GGA-PBE gives N_i^0 in fcc Ni (calculated in a cell of 27 atoms) (remark: doubtful) a net spin moment of the cell of 14.19 μB.
r2SCAN meta-GGA predicts that Cu_Ni in MnNiTi2O6 (space group R3) (substitution level 1/4) has a net spin moment of the cell of 13 μB and a largest spin moment on one atom of 3.971 μB.
GGA-PBE predicts that As_i^0 in GaIn3PAs3 (space group Amm2) (calculated in a cell of 32 atoms) (remark: doubtful) has a net spin moment of the cell of 0.258 μB and a largest spin moment on one atom of 0.054 μB.
PW91 predicts that Sn substituting for Al (next to 2 P and 2 Sb) in In2Al2AsPSb2 (space group Pmm2) (25% Sn) (remark: doubtful) has a net spin moment of the cell of 0.396 μB and a largest spin moment on one atom of 0.048 μB.
GGA-PBEsol gives Sn_In (site 1 of 2) in ordered In0.4Ga0.6N (space group R3m) (with 25% tin) (remark: doubtful) a net spin moment of the cell of 0.102 μB and a largest spin moment on one atom of 0.013 μB.
GGA-PBE gives V_N^0 (next to 2 Ge and 1 Si) in ordered Ge1.5Si1.5N4 (space group P-6) (calculated in a cell of 28 atoms) (remark: doubtful) a net spin moment of the cell of 0.333 μB and a largest spin moment on one atom of 0.076 μB.
SCAN gives Al_Mg in geikielite (MgTiO3) (substitution level 1/8) a net spin moment of the cell of 1 μB and a largest spin moment on one atom of 0.149 μB.
GGA-PBE predicts that N_O (site 1 of 3) in ordered Ge0.25Si0.75O2 (space group C2/m) (substitution level 1/24) has a net spin moment of the cell of 1 μB and a largest spin moment on one atom of 0.543 μB.
GGA-PBE predicts that a neutral P interstitial in wurtzite BP (space group P63mc) (36-atom cell) (remark: doubtful) has a net spin moment of the cell of 0.092 μB and a largest spin moment on one atom of 0.011 μB.
GGA-PBEsol gives V_In^0 (site 1 of 6) in In6PAs5 (space group P3m1) (calculated in a cell of 36 atoms) a net spin moment of the cell of 0.997 μB and a largest spin moment on one atom of 0.142 μB.
r2SCAN meta-GGA predicts that V_P^0 (next to 4 Al) in ordered In0.5Al0.5P (space group P-4m2) (calculated in a cell of 32 atoms) (remark: doubtful) has a net spin moment of the cell of 0.999 μB.
r2SCAN+rVV10 gives V_O^0 (site 2 of 3) in Ruddlesden–Popper Ba3Zr2O7 (calculated in a cell of 24 atoms) (remark: doubtful) a net spin moment of the cell of 0.000 μB.
r2SCAN+D3(BJ) predicts that Cl_Se (site 2 of 5) in Hf2Sn2S3Se5 (space group Pm) (substitution level 1/10) (remark: doubtful) has a net spin moment of the cell of 0.483 μB and a largest spin moment on one atom of 0.086 μB.
GGA-PBEsol gives V_Cd^0 (site 2 of 3) in ordered Cd0.75Hg0.25S (space group P3m1) (calculated in a cell of 32 atoms) (remark: doubtful: the moment doesn't fit the electron count, so bands are partly filled on this k-mesh) a net spin moment of the cell of 0.653 μB and a largest spin moment on one atom of 0.092 μB.
PBE+rVV10L gives C_N (next to 6 Al) in ordered Al0.75Ga0.25N (space group Pm-3m) (substitution level 1/16) (remark: doubtful) a net spin moment of the cell of 0.329 μB and a largest spin moment on one atom of 0.059 μB.
r2SCAN meta-GGA gives Sn_Ga (site 2 of 4) in ordered GaAs0.75Sb0.25 (space group R3m) (with 25% tin) (remark: doubtful) a net spin moment of the cell of 0.365 μB and a largest spin moment on one atom of 0.066 μB.